α-gallium(III) nitride, scandium atom occupying a gallium lattice site complexed with fluorine at an interstitial site (Sc<sub>Ga</sub>–F<sub>i</sub>), charge 0, spin 1/2, about Cs symmetry, nucleus: Ga with 4 N at 1.95 to 1.96 Å, 2.7 Å from the atom with the most spin
functional: DD-PBE0 on HSE06 geometries
remark: this charge is never the stable one
e²qQ/h for ⁶⁹Ga: 4.22 MHz
spin-up minus spin-down electron count in the atom's Voronoi cell: -0.001 electrons

beta-gallia, sulfur atom occupying an oxygen lattice site complexed with a vacant gallium site (S<sub>O</sub>–Va<sub>Ga</sub>), charge 0, spin 1/2, on the Ga site with 4 O at a mean 1.84 Å and the O site with 3 Ga at a mean 1.87 Å, about C1 symmetry, nucleus: Ga with 6 O at 1.92 to 2.13 Å, 3.63 Å from the atom with the most spin
functional: r²SCAN on HSE06 geometries
remark: a lower, rearranged state exists
e²qQ/h for ⁶⁹Ga: 18.1 MHz
spin-up minus spin-down electron count in the atom's Voronoi cell: 0.000 electrons